Within HSE06, Mn$_{4}$MgSe$_{2}$Te$_{3}$ in I$\bar{4}$m2 is found to have a net spin moment of 2.0 μ_B/atom.

Sn$_{3}$Cd$_{2}$ZnO$_{6}$ in P4mm was studied in rev-vdW-DF2, where its volume per atom equals 17 Å³ per atom.